Calculated properties

β-MoSi2 (space group P6222), W_{i} by r²SCAN (remark: the guest may have taken a host atom's site; this charge state isn't settled; may be far off, from a poor partition) → Bader charge on W for defect charge state q = -2 -0.01 e